Simulation summary

crystal, symmetry, functional, electron effective mass at 9° from the c axis [m_0], effective mass of electrons at an angle of 10° to [1−10] [m_0], effective mass of electrons at an angle of 11° to [11−1] [m_0]
ZrS2Br2, P-1, r²SCAN+rVV10, 1.9, 4.6, 26